Calculated properties

A (100) slab of magnesium gallium oxide (MgGa2O4) (P4122, no. 91) (outermost layer half a layer of Ga2O4, subsurface MgGa3O4) was studied in r²SCAN, where its height of occupied surface states above the valence-band maximum (VBM) equals 1.19 eV and its scalar surface stress ½ Tr f (positive if tensile) equals -1.0 N/m.

Within r²SCAN, the (101) α-CsHF2 surface (outermost layer half a layer of Cs, subsurface F, from the bulk band edges) is found to have a conduction band minimum below the vacuum level of -0.18 eV.

A dilute Bi solute in WC-type NbN (P-6m2, no. 187) was studied in r²SCAN (remark: it replaces Nb), where its dissolution enthalpy under solute-saturated conditions equals 5.26 eV and its ΔV equals 8.5 Å³ per solute atom.

Within r2SCAN+rVV10 with HSE06 band edges, N(Te) in rhombohedral Bi2Te3 (R-3m, no. 166) (site 6c at 0 0 0.21, in the growth that favours it most) is found to have a defect formation energy at mid-gap of 3.07 eV.

The (010) surface of MnGe2F6 (P21/c) (ending in Ge over F, F and F, from the bulk band edges) was studied in r2SCAN+U, where its conduction band minimum below the vacuum level equals 2.12 eV.

Diffusion of interstitial Pd in gallium antimonide (GaSb) (q = 0) was studied in r²SCAN, where its 3D migration barrier equals 0.35 eV.

the (11-20) hexagonal Ga2S3 surface (P61, no. 169) (outermost layer Ga5S9, subsurface Ga) was studied in r²SCAN, where its calculated forbidden gap width at the crystal surface equals 1.26 eV.

A random alloy of Co21Ga1.5Ti0.5B6 (Fm-3m) was studied in r²SCAN, where its mean nearest-neighbor Co–Ga bond distance equals 2.37 Å and its mean nearest-neighbor Co–Ti bond distance equals 2.38 Å.

the (0001) intermetallic Ba2Mg12Sn7 surface (P-3, no. 147) (outermost layer BaMg6Sn3, subsurface Sn) was studied in r²SCAN, where its scalar surface stress ½ Tr f (positive if tensile) equals 0.4 N/m.

Within HSE06, a (10-10) slab of magnesium zinc oxide (Mg2ZnO3) (P-3m1, no. 164) (outermost layer O (out of MgO), subsurface Mg (out of MgO) and ZnO, from the bulk band edges) is found to have a conduction band minimum below the vacuum level of 3.88 eV.

Within r2SCAN with HSE06 band edges, Ni(Sn) in ilmenite ZnSnO3 (remark: further charges may be stable) is found to have a number of unpaired spins in charge state 0 of 0.00, a number of unpaired spins in charge state -1 of 1 and a number of unpaired spins in charge state -2 of 2.

Within r2SCAN+rVV10, a (001) slab of cotunnite (PbCl2) (outermost layer Cl, subsurface Pb) is found to have a displacement of surface chlorine atoms away from the middle of the slab of 0.04 Å.